First-principles data

Formula, Symmetry, System, Functional, Remark, Result
Ag2InNiF8, P2/m, -, rVV10, -, N(E) within ~0.4 eV of EF 0.510 states/eV per atom; spin polarisation near the Fermi level 14.55 %; highest spin magnetic moment among all atomic sites 1.215 μB
Au2Cu2Sn3Bi, P3m1, -, PET-MAD-S 1.6 (machine-learned potential), -, C44 27.83 GPa; νH 0.353; isotropic aggregate VP 3.357 km s⁻¹; polycrystalline transverse sound velocity 1.599 km s⁻¹; θD^el 192.9 K
In2S3, Cmc21, "free-standing 2D crystal, 2-layer slab", r2SCAN+D3(BJ), -, cleavage energy Ecl 0.32 J m⁻²
CoPdNi3, R3m, -, MACE-MPA-0 (machine-learned potential), -, lowest optical-branch frequency at the BZ center (negative for an imaginary mode) 76.34 1/cm
Nb13Rh3, Amm2, "Pd dopant on a Rh site (Pd_Rh) (next to 11 Nb and 3 Rh), 1 of 6 replaced", r2SCAN, -, ΔE_sub 0.52 eV
ordered W0.5Mo0.5S1.5Se0.5, -, "In dopant on a W site (In_W) in a sheet, 1 of 6 replaced", WC, doubtful, vacuum work function 5.59 eV
La2Ti2O7, C2/m, "(110) surface, 17.3 Å film", PBEsol, -, surface formation energy 0.80 J m⁻²
TaNbN, P-3m1, "neutral H interstitial, 24-atom cell, from the pure elements", HSE06, doubtful: it includes the strain energy of another functional's geometry, E_f 0.23 eV
Hf5AlPb2, I4/mcm, "(1 0 1) facet, 12.3 Å thick layer", optPBE-vdW, -, N(E) within ~0.2 eV of EF 0.973 states/eV per atom
TbTiSi, P4/nmm, "neutral Si-on-Ti antisite, 24-atom cell", PBEsol, -, average outward movement of the atoms coordinating the defect site -0.041 Å; maximum displacement of a host atom from its unrelaxed position 0.172 Å
Na4AgI5, R-3m, "neutral vacancy on the I sublattice (V_I) (site 1 of 3), 30-atom host supercell, chemical potentials taken from the elemental phases", TM, doubtful: it includes the strain energy of another functional's geometry, E_f 3.84 eV
Y5Bi4Se, I4/m, "(1 1 0) facet, 13.7 Å thick layer", HSE06, -, N(E) within ~0.2 eV of EF 0.221 states/eV per atom